trigonal NbAlMo (space group P3m1)
functional: PBEsol
density of states within about 0.2 eV of the Fermi level: 0.548 states/eV per atom
mean Fermi velocity: 4.081 10⁵ m/s

orthorhombic Mg₂Cu(010) (space group Fddd), 4.5 Å thin film
functional: LDA
remark: doubtful
density of states within about 0.2 eV of the Fermi level: 0.485 states/eV per atom

CuPt-ordered Ga₂AsSb (space group R3m)
functional: PBE+D3
remark: doubtful
density of states within about 0.2 eV of the Fermi level: 0.030 states/eV per atom

tetragonal CuBiOTe(100) (space group P4/nmm), 6.1 Å thin film
functional: PBE
remark: doubtful
density of states within about 0.2 eV of the Fermi level: 0.160 states/eV per atom

Ga (elemental gallium), film with its surfaces parallel to the (0001) planes, ≈12-Å-thick layer
functional: vdW-DF2
density of states within about 0.2 eV of the Fermi level: 0.513 states/eV per atom

Cr3Te4 (space group C2/m), (001) surface, 18.4 Å film
functional: PBE
density of states within about 0.2 eV of the Fermi level: 0.415 states/eV per atom
spin polarisation near the Fermi level: 87.32 %
largest spin moment on one atom: 3.372 μB

orthorhombic TiNbSi₄(010) (space group Amm2), 3.5 Å thin film
functional: PBE
density of states within about 0.2 eV of the Fermi level: 0.937 states/eV per atom

CoSi₂ (cobalt disilicide), film with its surfaces parallel to the (110) planes, ~8 Å thick, outermost Si replaced by W
functional: PBEsol
density of states within about 0.2 eV of the Fermi level: 0.914 states/eV per atom
spin polarisation near the Fermi level: -11.86 %
largest spin moment on one atom: 0.266 μB

trigonal CoPdNi (space group P3m1)
functional: revPBE
density of states within about 0.2 eV of the Fermi level: 1.172 states/eV per atom
mean Fermi velocity: 3.075 10⁵ m/s
spin polarisation near the Fermi level: -72.83 %
largest spin moment on one atom: 1.816 μB

tetragonal Ba₂Mg(101) (space group I4/mcm), 8.4 Å thin film
functional: PBEsol
density of states within about 0.2 eV of the Fermi level: 1.674 states/eV per atom

orthorhombic WMoTe₄ (space group Pmn2₁), atomically thin sheet, 2 ML
functional: r2SCAN+rVV10
density of states within about 0.2 eV of the Fermi level: 0.161 states/eV per atom

monoclinic Ta₃Nb₂ (space group C2/m)
functional: PBE
density of states within about 0.2 eV of the Fermi level: 1.313 states/eV per atom

rock-salt hafnium(III) nitride(110) (space group Fm3̄m), 12.7 Å thin film
functional: BLYP
density of states within about 0.2 eV of the Fermi level: 0.437 states/eV per atom

PtAgCuZn, film with its surfaces parallel to the (110) planes, slab thickness of about 9 Å, indexed in the ordered cell, Ag atoms nearest the surface replaced with Pd
functional: r²SCAN
remark: doubtful
density of states within about 0.2 eV of the Fermi level: 0.365 states/eV per atom

VW₂, film with its surfaces parallel to the (001) planes, slab thickness ca. 13 Å, Miller indices {110} in the underlying cubic lattice, Re substitution at the outermost W positions
functional: WC
density of states within about 0.2 eV of the Fermi level: 0.601 states/eV per atom

hexagonal TaInS₂ (space group P6̄m2)
functional: PBEsol
density of states within about 0.2 eV of the Fermi level: 0.315 states/eV per atom
mean Fermi velocity: 5.126 10⁵ m/s

orthorhombic W₂GeSi₃(010) (space group Amm2), 9.2 Å thin film
functional: PBE
density of states within about 0.2 eV of the Fermi level: 0.554 states/eV per atom

MnP-type rhodium monogermanide(001), 12.9 Å thin film
functional: r²SCAN
density of states within about 0.2 eV of the Fermi level: 0.385 states/eV per atom

orthorhombic VPtNi(010) (space group Imm2), 7.3 Å thin film
functional: PW91
density of states within about 0.2 eV of the Fermi level: 1.293 states/eV per atom

RhCo (space group R-3m), (10-11) surface, 6.7 Å film
functional: PBE
density of states within about 0.2 eV of the Fermi level: 1.498 states/eV per atom
spin polarisation near the Fermi level: -18.91 %
largest spin moment on one atom: 1.800 μB

rhombohedral SnGe(0001) (space group R3̄m), H-capped slab of thickness 21.5 Å
functional: PBE
remark: doubtful
density of states within about 0.2 eV of the Fermi level: 0.034 states/eV per atom

tetragonal PtCoGeSi (space group P4mm)
functional: PBEsol
remark: doubtful
density of states within about 0.2 eV of the Fermi level: 0.562 states/eV per atom

monoclinic Hf₂CN(010) (space group C2/m), 8.1 Å thin film
functional: rev-vdW-DF2
remark: doubtful
density of states within about 0.2 eV of the Fermi level: 0.351 states/eV per atom

monoclinic ZrTiGe₂Si₂(100) (space group C2), 8.7 Å thin film
functional: PBEsol
density of states within about 0.2 eV of the Fermi level: 0.495 states/eV per atom

orthorhombic CoPtAuCu(110) (space group Pmm2), 6.7 Å thin film
functional: PBEsol
remark: doubtful
density of states within about 0.2 eV of the Fermi level: 1.124 states/eV per atom
spin polarisation near the Fermi level: -62.21 %

tetragonal Co₂ZrSi₂ (space group I4/mmm)
functional: vdW-DF2
density of states within about 0.2 eV of the Fermi level: 0.496 states/eV per atom

anti-rutile dititanium nitride(100), 9.9 Å thin film
functional: r²SCAN
density of states within about 0.2 eV of the Fermi level: 0.903 states/eV per atom

monoclinic HfTiSi₂(010) (space group P2₁/m), 5.5 Å thin film
functional: PBEsol
density of states within about 0.2 eV of the Fermi level: 0.517 states/eV per atom

tetragonal Mn₂NiZn(110) (space group P4/mmm), 8.2 Å thin film
functional: PBEsol
density of states within about 0.2 eV of the Fermi level: 0.655 states/eV per atom
spin polarisation near the Fermi level: -26.00 %
largest spin moment on one atom: 3.491 μB

tetragonal NbNiAl₂(100) (space group I4̄m2), 9.4 Å thin film
functional: r²SCAN
density of states within about 0.2 eV of the Fermi level: 0.745 states/eV per atom

tetragonal WMoSi₄(101) (space group P4/mmm), 8.9 Å thin film
functional: PBEsol
density of states within about 0.2 eV of the Fermi level: 0.469 states/eV per atom

CuZn (space group R-3m)
functional: PBE+D3
density of states within about 0.2 eV of the Fermi level: 0.269 states/eV per atom
mean Fermi velocity: 11.66 10⁵ m/s